First-principles data

dielectric-dependent r²SCAN hybrid on r²SCAN geometries gives Cu_i at the In core of the full 60° dislocation in InP (space group F-43m) (Burgers vector 1/2⟨110⟩, line along ⟨110⟩, glide plane (111), core structure: glide set, with a 5/7 ring and a single period, one defect per 16.7 Å of line) (remark: the same calculation in r2SCAN missed its lab check in Si; includes the potential of a charged line, which depends on the cell) a defect–dislocation binding energy for q = +1, positive for attraction of 0.12 eV.

HSE06 on r²SCAN geometries predicts that hydrogen interstitial at the Ga-core 30-degree Shockley partial in GaSb (space group F-43m) (Burgers vector 1/6⟨112⟩, line along ⟨110⟩, glide plane (111), core structure: glide set, with its core atoms paired along the line, one defect per 17.3 Å of line) (remark: the same calculation in r2SCAN missed its lab check in Si; includes the potential of a charged line, which depends on the cell; an electronic state is unsure) has a defect–dislocation binding energy for q = +1, positive for attraction of 1.33 eV.

DFT (PBEsol) gives yttrium replacing tantalum at the pure edge (1/2)⟨111⟩ dislocation in Ta (space group Im-3m) (b = 1/2⟨111⟩, ξ ∥ ⟨112⟩, (110) glide plane, defect repeated periodically every 8.0 Å along the line) (remark: the same calculation in r2SCAN missed its lab check) a defect–dislocation binding energy, positive for attraction of 1.23 eV.

HSE06 on r²SCAN geometries predicts that Si-site Se at a full 60° dislocation in Si (space group Fd-3m) (Burgers vector 1/2⟨110⟩, line along ⟨110⟩, glide plane (111), core structure: glide set, with a 5/7 ring and its core atoms paired along the line, one defect per 15.4 Å of line) (remark: the same calculation in r2SCAN missed its lab check) has a segregation energy from the bulk (charge state +1) to the dislocation core (charge state 0), Fermi level at mid-gap, sign chosen so that positive means attraction of 1.29 eV and a defect–dislocation binding energy for q = 0, positive for attraction of 1.63 eV.

HSE06 on r²SCAN geometries gives C_As substitutional defect at a 90° Shockley partial with B core in BAs (space group F-43m) (Burgers vector 1/6⟨112⟩, line along ⟨110⟩, glide plane (111), core structure: glide set, with the double-period reconstruction, one defect per 13.5 Å of line) (remark: the same calculation in r2SCAN missed its lab check in Si; includes the potential of a charged line, which depends on the cell) a defect–dislocation interaction energy, attraction counted as positive, Fermi energy 0.13 eV above the valence band edge of 0.69 eV and a defect–dislocation interaction energy, attraction counted as positive, Fermi energy 0.98 eV above the valence band edge of 0.40 eV.

HSE06 on r²SCAN geometries gives substitutional Na on the Zn site at a mixed-type threading dislocation with b = a + c in ZnO (space group P6<sub>3</sub>mc) (Burgers vector b = 1/3⟨11-23⟩, ξ ∥ [0001], glide plane (1-100), most stable core structure found, defect spacing of 10.4 Å along the dislocation line) (remark: the same calculation in r2SCAN missed its lab check in Si; may not be converged with the cell's size) a defect–dislocation interaction energy, attraction counted as positive, Fermi energy 0.14 eV above the valence band edge of 2.69 eV and a defect–dislocation interaction energy, attraction counted as positive, Fermi energy 2.45 eV above the valence band edge of 0.75 eV.

r²SCAN on PBEsol geometries predicts that Zr on Au's site at the 1/2⟨110⟩ 60° dislocation in Au (space group Fm-3m) (Burgers vector 1/2⟨110⟩, line along ⟨110⟩, glide plane (111), one defect per 8.7 Å of line) (remark: this method missed its lab check in other metals) has a defect–dislocation binding energy, positive for attraction of 0.00 eV.

r²SCAN on PBEsol geometries gives Ar substituting for Mo at a ⟨100⟩ edge dislocation in Mo (space group Im-3m) (b = ⟨100⟩, ξ ∥ ⟨011⟩, (011) glide plane, defect repeated periodically every 8.9 Å along the line) (remark: this method missed its lab check in other metals) a defect–dislocation binding energy, positive for attraction of 3.61 eV.

HSE06 on r²SCAN geometries gives F dopant on the C sublattice at the Si core of the 90° Shockley partial on the basal plane in SiC (space group P6<sub>3</sub>mc) (4H polytype, Burgers vector 1/3⟨1-100⟩, line along ⟨11-20⟩, glide plane (0001), core structure: glide set, with the single-period reconstruction, one defect per 12.3 Å of line) (remark: the same calculation in r2SCAN missed its lab check in Si; the clean core has a lower form, which was corrected for) a defect–dislocation binding energy for q = +1, positive for attraction of 2.23 eV, a defect–dislocation binding energy for q = 0, positive for attraction of 2.92 eV and a defect–dislocation binding energy for q = -1, positive for attraction of 3.73 eV.

r2SCAN meta-GGA gives O on As's site at the Ga core of the perfect 60° dislocation in GaAs (space group F-43m) (Burgers vector 1/2⟨110⟩, line along ⟨110⟩, glide plane (111), core structure: glide set, with a 5/7 ring and a single period, one defect per 16.0 Å of line) (remark: this method missed its lab check in Si; includes the potential of a charged line, which depends on the cell) a segregation energy from the bulk (charge state +1) to the dislocation core (charge state -1), Fermi level at mid-gap, sign chosen so that positive means attraction of 1.58 eV, a defect–dislocation binding energy for q = +1, positive for attraction of 1.01 eV and a defect–dislocation binding energy for q = -1, positive for attraction of 2.07 eV.

r2SCAN meta-GGA gives S_P substitutional defect at a 30° Shockley partial with Ga core in GaP (space group F-43m) (Burgers vector 1/6⟨112⟩, line along ⟨110⟩, glide plane (111), core structure: glide set, with its core atoms paired along the line, one defect per 15.4 Å of line) (remark: this method missed its lab check in Si; includes the potential of a charged line, which depends on the cell) a defect–dislocation binding energy for q = +1, positive for attraction of 0.41 eV.

DFT (PBEsol) gives the C interstitial at a ⟨100⟩ edge dislocation in W (space group Im-3m) (b = ⟨100⟩, ξ ∥ ⟨011⟩, (011) glide plane, defect repeated periodically every 8.9 Å along the line) (remark: the same calculation in r2SCAN missed its lab check) a defect–dislocation binding energy, positive for attraction of 3.02 eV.

r2SCAN meta-GGA predicts that Na on Cd's site at the Te core of the Frank partial of interstitial type in CdTe (space group F-43m) (Burgers vector 1/3⟨111⟩, line along ⟨110⟩, fault plane (111), lowest core structure found, one defect per 18.5 Å of line) (remark: this method missed its lab check in Si; includes the potential of a charged line, which depends on the cell) has a defect–dislocation binding energy for q = -1, positive for attraction of 0.55 eV.

dielectric-dependent r²SCAN hybrid on r²SCAN geometries gives interstitial O at the perfect basal screw dislocation in GaN (space group P63mc) (Burgers vector 1/3⟨11-20⟩, line along ⟨11-20⟩, core structure: shuffle set, in the middle of a six-membered ring, one defect per 12.7 Å of line) (remark: the same calculation in r2SCAN missed its lab check in Si; the core shifts or is rebuilt, so it depends on the defects' spacing) a defect–dislocation binding energy for q = 0, positive for attraction of 3.88 eV.

dielectric-dependent r²SCAN hybrid on r²SCAN geometries predicts that interstitial Ge at the Lomer edge dislocation in Ge (space group Fd-3m) (Burgers vector 1/2⟨110⟩, line along ⟨110⟩, glide plane (001), core structure: 5/7 ring, one defect per 16.1 Å of line) (remark: the same calculation in r2SCAN missed its lab check in Si; an electronic state is unsure; the crystal between the cell's cores is strongly sheared) has an E<sub>b</sub> to the dislocation, attraction positive, E<sub>F</sub> − E<sub>VBM</sub> = 12% of E<sub>g</sub>, q = 0 at the core and +2 in the bulk of 1.89 eV.

RPBE gives nickel replacing iron at the pure edge (1/2)⟨111⟩ dislocation in Fe (space group Im-3m) (b = 1/2⟨111⟩, ξ ∥ ⟨112⟩, (110) glide plane, defect repeated periodically every 7.0 Å along the line) (remark: the same calculation in r2SCAN missed its lab check; functionals differ widely in iron) a defect–dislocation binding energy, positive for attraction of 0.14 eV.